Crystal; System; Theory; Remark; Bader charge of the Zr atom [e]; Total Bader charge of the ligands [e]; Outward displacement of the Zr atom [Å]; Length of the Zr atom's shortest bond to the surface [Å]; Number of the Zr atom's remaining bonds to the surface
β-ZrF4(100) decorated with a single ZrF4 unit; added Zr atom (originally bonded to 6 F) carrying 2 NH2 (the surface has 2 F fewer), 1.54 nm² cell; r²SCAN+rVV10; a state may be metastable; 2.74; -1.05; 0.20; 2.13; 3